{"formula": "Ca2Cu12Zn5", "sg": "R-3m, rhombohedral", "xc": "r2SCAN", "magnetic moment [μB/atom]": 0.00}
{"formula": "Co3GaGe2", "sg": "P6/mmm, hexagonal", "xc": "r2SCAN", "magnetic moment [μB/atom]": 0.00}
{"formula": "TcCo", "sg": "P4/mmm, tetragonal", "xc": "r2SCAN", "magnetic moment [μB/atom]": 0.71}
{"formula": "Sc2TeSe2", "sg": "Immm, orthorhombic", "xc": "r2SCAN", "magnetic moment [μB/atom]": 0.00}
{"formula": "Hf3Al3C5", "sg": "P63/mmc, hexagonal", "xc": "r2SCAN", "magnetic moment [μB/atom]": 0.00}
{"formula": "GdRh4B4", "sg": "P42/nmc, tetragonal", "xc": "r2SCAN", "remark": "the magnetic order is undecided", "magnetic moment [μB/atom]": 0.80}
{"formula": "TiSi2O6", "sg": "C2/c, monoclinic", "xc": "r2SCAN", "magnetic moment [μB/atom]": 0.00}
{"formula": "YAsTe", "sg": "Pnma", "xc": "r²SCAN+rVV10", "magnetic moment [μB/atom]": 0.00}
{"formula": "Ca5ScO6", "sg": "C2/m, monoclinic", "xc": "r2SCAN", "magnetic moment [μB/atom]": 0.00}
{"formula": "Pr2NCl", "sg": "P63/mmc", "xc": "vdW-DF3-opt2", "remark": "4f moments left out", "magnetic moment [μB/atom]": 0.00}
{"formula": "Cr3GaC2", "sg": "P63/mmc", "xc": "r2SCAN", "magnetic moment [μB/atom]": 0.38}
{"formula": "BaMg4Si3", "sg": "P4/mmm", "xc": "r2SCAN", "magnetic moment [μB/atom]": 0.00}
{"formula": "pyrochlore samarium dititanate", "xc": "HSE06", "remark": "4f moments left out", "magnetic moment [μB/atom]": 0.00}
{"formula": "leucophanite (NaCaBeSi2O6F)", "xc": "r2SCAN", "magnetic moment [μB/atom]": 0.00}
{"formula": "Th3Bi2As", "sg": "C2/m, monoclinic", "xc": "r²SCAN+rVV10", "magnetic moment [μB/atom]": 0.00}
{"formula": "SrCrReO6", "sg": "P312, trigonal", "xc": "r2SCAN", "magnetic moment [μB/atom]": 0.00}
{"formula": "magnesium selenite", "sg": "Pnma, orthorhombic", "xc": "r²SCAN+rVV10", "magnetic moment [μB/atom]": 0.00}
{"formula": "ZrTaC2", "sg": "I41/amd, tetragonal", "xc": "r2SCAN", "magnetic moment [μB/atom]": 0.00}
{"formula": "MgCr2V2Se8", "sg": "Imm2, orthorhombic", "xc": "r2SCAN", "magnetic moment [μB/atom]": 0.62}
{"formula": "TiTa2C2", "sg": "C2/c, monoclinic", "xc": "r2SCAN", "magnetic moment [μB/atom]": 0.00}
{"formula": "Rb2Sn2O3", "sg": "R-3m, rhombohedral", "xc": "r2SCAN", "magnetic moment [μB/atom]": 0.00}
{"formula": "BaRhCd", "sg": "Pnma, orthorhombic", "xc": "r2SCAN", "magnetic moment [μB/atom]": 0.00}
{"formula": "InAsO3", "sg": "Pnma, orthorhombic", "xc": "HSEsol", "magnetic moment [μB/atom]": 0.00}
{"formula": "double perovskite barium lutetium tantalate", "xc": "r²SCAN+U", "magnetic moment [μB/atom]": 0.00}
{"formula": "NaCuTe", "sg": "P4/nmm, tetragonal", "xc": "r2SCAN", "magnetic moment [μB/atom]": 0.00}
{"formula": "V6MnGa", "sg": "P4/mmm", "xc": "r2SCAN", "magnetic moment [μB/atom]": 0.16}
{"formula": "NbMo3", "sg": "Immm, orthorhombic", "xc": "r2SCAN", "magnetic moment [μB/atom]": 0.00}
{"formula": "In4Sb3P", "sg": "I-42m, tetragonal", "xc": "HSE06", "magnetic moment [μB/atom]": 0.00}
{"formula": "Y2ZnTe", "sg": "Cmcm, orthorhombic", "xc": "optB86b-vdW", "magnetic moment [μB/atom]": 0.00}
{"formula": "Cs3KHg2F9", "sg": "P-3m1, trigonal", "xc": "r²SCAN+rVV10", "remark": "the magnetic order is undecided", "magnetic moment [μB/atom]": 0.07}
{"formula": "Sc4GaS3", "sg": "R-3m, rhombohedral", "xc": "r2SCAN", "magnetic moment [μB/atom]": 0.00}
{"formula": "potassium sulfite", "sg": "P-3m1, trigonal", "xc": "r2SCAN", "magnetic moment [μB/atom]": 0.00}